r2SCAN predicts that a H-for-P substitution (H_P) in cubic Al₃GaP₄ (P4̄3m, no. 215) (an ordered alloy) has a Bader charge of the H atom in charge state +2 of -0.80 e, a Bader charge of the H atom in charge state 0 of -0.84 e, a Bader charge of the H atom in charge state -1 of -0.87 e and a Bader charge of the H atom in charge state -2 of -0.88 e.